First-principles data

When CuGe2SnO5 [P3m1, #156] (+1.5% (0001) biaxial strain) is calculated with rev-vdW-DF2, the length of lattice vector a is 3.221 Å, the lattice parameter c is 14.90 Å, the density ρ is 5.053 g/cm³, the mean nearest-neighbour distance is 2.037 Å, the smallest first-neighbour distance of oxygen is 1.861 Å and the longest O–neighbour distance in the first coordination sphere is 2.131 Å.
When SrCaSn2O6 [Fm-3m, #225] is calculated with SCAN, the ΔHf is -2.45 eV per atom.
When PtSi (platinum silicide) [Pm-3m, #221] (at the lattice parameters of CoSi) is calculated with PBEsol, the mean nearest-neighbour distance is 2.384 Å and the mean Pt-site bond distance (CN = 8) is 2.384 Å.
When Nb4CN2 [I4/mmm, #139] is calculated with SevenNet-0 (machine-learned potential), the lowest zone-center optical phonon frequency (negative if imaginary) is 49.27 cm⁻¹.
We ran Stillinger-Weber (force field) on ordered HgS0.5Te0.5 [R3m, #160] (+0.75% uniaxial strain parallel to [11-20]) and found that its atomic volume is 29.1 Å³/atom.
When La3NaAu2O6 [C2/m, #12] is calculated with revPBE, the electron effective mass is 0.80 m_0.
We ran PBEsol on Mo2NbN3 [P-6, #174] (+1.5% uniaxial strain parallel to [0001]) and found that its atomic volume is 10.9 Å³/atom.
When beta-LiPb [Pm-3m, #221] is calculated with PET-OMAD-S (machine-learned potential), the polycrystalline P-wave velocity is 2.489 km/s, the transverse elastic wave velocity in the polycrystal is 1.256 km/s and the Debye temperature derived from elastic moduli is 150.5 K.
When an isolated sheet of WMoS3Se (uniaxial strain εyy = +0.8%, y in-plane and ⊥ shortest lattice vector) is calculated with r²SCAN (remark: doubtful), the electron affinity χ is 4.34 eV.
We ran AM05 on ordered Sn0.5Ge0.5N [I-42d, #122] and found that its atomic volume is 14.5 Å³/atom.
When NaZnHCl2 [Pmmm] is calculated with PBEsol, the atomic volume is 16.8 Å³/atom.
We ran PBE+D3(BJ) on ordered ZrS1.5Te0.5 [P3m1, #156] and found that its density of states N(E) averaged over approximately EF ± 0.2 eV is 0.222 states/eV per atom.
When Mg6ZnO7 [C2/m] (+1% biaxial strain in the (100) plane) is calculated with rigid-ion Morse (force field), the atomic volume is 9.6 Å³/atom.
We ran PBE+D3(BJ) on GaAlNAs [Pmm2, #25] (-2% uniaxial strain parallel to [001]) and found that its density of states N(E) averaged over approximately EF ± 0.2 eV is 0.125 states/eV per atom, its E_strain is 1.065 meV/atom and its uniaxial tensile stress (negative in compression) is -1.434 GPa.
We ran PBE+D3(BJ) on ordered NbS0.5Se1.5 [P-6m2, #187] (+0.5% (0001) biaxial strain) and found that its atomic volume is 20.8 Å³/atom.
When Zn2InScO5 [P63/mmc] (on the lattice of Zn2InGaO5) is calculated with RPBE, the calculated Eg^dir is 2.161 eV.
When ThFe4Al8 [I4/mmm] is calculated with PBEsol (remark: without LO-TO splitting), the highest phonon wavenumber at q = 0 (without LO–TO splitting) is 365 cm⁻¹.
We ran HSE06@PBE on a sheet of Sr5SnO6 (remark: doubtful) and found that its valence band maximum below the vacuum level is 2.41 eV.
We ran PBE on CuFeSe2 (copper iron selenide) [P-42m, #111] (+3% (001) biaxial strain) and found that its density of states N(E) averaged over approximately EF ± 0.4 eV is 0.333 states/eV per atom and its largest on-site spin moment is 3.168 Bohr magnetons.
When an isolated sheet of Sn3Se4S2 (uniaxial strain εyy = +1%, y in-plane and ⊥ shortest lattice vector) is calculated with PBEsol, the electron affinity χ is 5.29 eV.
We ran PBE on HfGeSi2O8 [I-4m2, #119] and found that its calculated Eg^dir is 1.490 eV.
When Cu2InGaSe4 [I-4, #82] is calculated with CHGNet 0.3.0 (machine-learned potential), the atomic volume is 24.0 Å³/atom.
We ran PBEsol on Fe2Pt3Ni3 [Pmmm] and found that its calculated band gap is 0.00 eV.
When Sr [P63/mmc] is calculated with CHGNet 0.3.0 (machine-learned potential), the lowest zone-center optical phonon frequency (negative if imaginary) is 30.79 cm⁻¹.
When HfCoSi [F-43m, #216] is calculated with PBEsol, the ΔHf is -0.63 eV per atom.
We ran PBEsol on Lu2SbBi [R-3m] and found that its ΔHf is -0.92 eV per atom.
We ran PBEsol on VC (vanadium carbide) [Fm-3m, #225] (at the lattice parameters of NbC) (remark: without LO-TO splitting) and found that its highest phonon wavenumber at q = 0 (without LO–TO splitting) is 309 cm⁻¹.
We ran PBEsol on Sr2HfZrO6 [P4/mmm, #123] (at the lattice parameters of Sr2HfTiO6) and found that its calculated Eg^dir is 3.670 eV.
When HfPtSe4 [P2/m, #10] is calculated with PBE+D3(BJ), the atomic volume is 22.4 Å³/atom.
We ran PBEsol on Ge2Si [Fm-3m] and found that its atomic volume is 19.3 Å³/atom.
We ran rigid-ion Morse (force field) on ordered Ge0.25Si0.75O2 [Pmmm, #47] (+1.6% (001) biaxial strain) and found that its atomic volume is 8.8 Å³/atom.
When KEuPd5Zn5 [Cmm2, #35] is calculated with PBEsol (remark: doubtful), the density of states N(E) averaged over approximately EF ± 0.4 eV is 0.752 states/eV per atom and the spin polarization ratio near the Fermi energy is 48.77 %.